Computed values

Compound, Space group, System, Functional, Result
TaCoNiAl, F-43m, -, HSE06 hybrid DFT, density of states within about 0.4 eV of the Fermi level 0.646 states/eV per atom
SrCu7O12, Im-3, "N substituting for O, 1 in 24", DFT-LDA, density of states within about 0.4 eV of the Fermi level 0.640 states/eV per atom
BaCaMgAu2, I-4m2, "neutral Ba vacancy, 25-atom cell", r2SCAN meta-GGA, density of states within about 0.4 eV of the Fermi level 0.574 states/eV per atom
NiAs-type AuSn, -, "Ag dopant on an Au site (Ag(Au)), 6.25% Ag", r2SCAN+SOC, density of states within about 0.4 eV of the Fermi level 0.322 states/eV per atom
TaWS4, "Pmmn, no. 59", -, vdW-DF-C09, density of states within about 0.4 eV of the Fermi level 0.471 states/eV per atom
TaNb2N3, Imm2, -, optB88-vdW, density of states within about 0.4 eV of the Fermi level 0.134 states/eV per atom
InNiGe, F-43m, "neutral Ge-on-In antisite, 24-atom cell", r2SCAN+rVV10, density of states within about 0.4 eV of the Fermi level 0.360 states/eV per atom
Cu3Sn, "P63/mmc, no. 194", "Mn dopant on a Cu site (Mn(Cu)), 16.7% Mn", r2SCAN meta-GGA, density of states within about 0.4 eV of the Fermi level 0.309 states/eV per atom; spin polarisation near the Fermi level -18.08 %; net spin moment of the cell 4.107 μB; largest spin moment on one atom 3.954 μB
MgZr3N, "Pm-3m, no. 221", "neutral missing N atom (V(N)), 35-atom cell", GGA-PBEsol, density of states within about 0.4 eV of the Fermi level 0.662 states/eV per atom
Rh2Cu2Zn3, "R-3m, no. 166", "Ru dopant on a Rh site (Ru(Rh)), 12.5% Ru", HSE06 hybrid DFT, density of states within about 0.4 eV of the Fermi level 0.372 states/eV per atom
4H-NbSe2, "P-6m2, no. 187", "As dopant on a Se site (As(Se)) (site 4 of 4), 1 in 24", r2SCAN+D3(BJ), density of states within about 0.4 eV of the Fermi level 0.727 states/eV per atom
Y2Ir3Rh, R-3m, -, r2SCAN meta-GGA, density of states within about 0.4 eV of the Fermi level 0.680 states/eV per atom; shear modulus (Hill average) 84.51 GPa; Young's modulus (Hill average) 222.4 GPa; elastic constant C11 328.9 GPa; elastic constant C12 156.5 GPa; elastic constant C13 128.9 GPa
TiNi2Al5, "P2/m, no. 10", "In dopant on an Al site (In(Al)) (site 3 of 4), 1 in 20", HSE06 hybrid DFT, density of states within about 0.4 eV of the Fermi level 0.414 states/eV per atom
IrPtSi, "P4/nmm, no. 129", -, HSE06 hybrid DFT, density of states within about 0.4 eV of the Fermi level 0.310 states/eV per atom
Mg14CuBi, P-6m2, "Li substituting for Mg (next to 12 Mg), 1 in 28", GGA-PBEsol, density of states within about 0.4 eV of the Fermi level 0.414 states/eV per atom
RuCoGaSi, "F-43m, no. 216", -, HISS, density of states within about 0.4 eV of the Fermi level 0.264 states/eV per atom
Ti4AuAsN2, "P-6m2, no. 187", "P dopant on an As site (P(As)), 1 in 4", optB88-vdW, density of states within about 0.4 eV of the Fermi level 0.519 states/eV per atom
Ba4MgCd3, "Im-3m, no. 229", -, r2SCAN meta-GGA, density of states within about 0.4 eV of the Fermi level 0.848 states/eV per atom; shear modulus (Hill average) 13.05 GPa; Young's modulus (Hill average) 32.29 GPa; highest zone-centre vibration of the computed cell 148.3 cm⁻¹; energy of mixing from BaMg and BaCd in the Pmma structure 6.323 meV/atom; Poisson's ratio (Hill average) 0.237
Cu6Zn5Ge, P2/m, "neutral N interstitial, 24-atom cell", GGA-PBEsol, density of states within about 0.4 eV of the Fermi level 0.252 states/eV per atom
K2NiF4-type Sr2RuO4, -, "Na dopant on a Sr site (Na(Sr)), 1 in 10", r2SCAN meta-GGA, density of states within about 0.4 eV of the Fermi level 0.470 states/eV per atom
YPd5Si, "P4/mmm, no. 123", -, WC, density of states within about 0.4 eV of the Fermi level 0.173 states/eV per atom
Sr2PtZn3Ga4, "P-4m2, no. 115", "neutral missing Zn atom (V(Zn)) (4-fold site), 30-atom cell", HSE06 hybrid DFT, density of states within about 0.4 eV of the Fermi level 0.375 states/eV per atom
Ti8C4N, R-3m, "Mn substituting for Ti (4-fold site), 1 in 16", HSE06 hybrid DFT, density of states within about 0.4 eV of the Fermi level 0.314 states/eV per atom; spin polarisation near the Fermi level 2.79 %; net spin moment of the cell 3.58 μB; largest spin moment on one atom 3.006 μB
La4RhIn, C2/c, "Al substituting for In, 1 in 4", GGA-PBEsol, density of states within about 0.4 eV of the Fermi level 1.062 states/eV per atom
Cr2TiNbN4, P1, "Cl substituting for N (site 5 of 8), 1 in 16", HSE06 hybrid DFT, density of states within about 0.4 eV of the Fermi level 0.215 states/eV per atom; spin polarisation near the Fermi level -8.04 %; net spin moment of the cell 0.373 μB; largest spin moment on one atom 2.709 μB
Sc2Pt4AlSi, "Amm2, no. 38", "Ag dopant on a Pt site (Ag(Pt)) (next to 2 Al, 4 Pt, 4 Sc and 1 Si), 1 in 24", r2SCAN meta-GGA, density of states within about 0.4 eV of the Fermi level 0.307 states/eV per atom
Sc6RuP2, P31m, -, BEEF-vdW, density of states within about 0.4 eV of the Fermi level 1.062 states/eV per atom
Ru5Co3, P3m1, "Mo substituting for Ru (site 4 of 5), 20% Mo", GGA-PBEsol, density of states within about 0.4 eV of the Fermi level 1.054 states/eV per atom; spin polarisation near the Fermi level -7.22 %; net spin moment of the cell 2.342 μB; largest spin moment on one atom 1.435 μB
WSnS2Se2, "P-6m2, no. 187", -, r2SCAN+D3(BJ), density of states within about 0.4 eV of the Fermi level 0.278 states/eV per atom
Hf2ZrTiN4, "R-3m, no. 166", "Mo dopant on a Hf site (Mo(Hf)), 1 in 8", HISS, density of states within about 0.4 eV of the Fermi level 0.271 states/eV per atom
BaNiGa2, "Cmcm, no. 63", -, r2SCAN+rVV10, density of states within about 0.4 eV of the Fermi level 0.541 states/eV per atom
ZrPdBi, Pmma, -, r2SCAN+D3(BJ), density of states within about 0.4 eV of the Fermi level 0.715 states/eV per atom